Computed values

crystal, system, theory, closest C(ads)–Ir(surf) contact [Å], C–H bond distance in the adsorbate [Å], C–O bond distance in the adsorbate [Å], O–H bond distance in the adsorbate [Å]
CHOH on Ir(211) at an initial Cp coverage of 1.6 nm⁻², in-plane cell area 1.82 nm², rev-vdW-DF2, 2.08, 1.10, 1.37, 0.99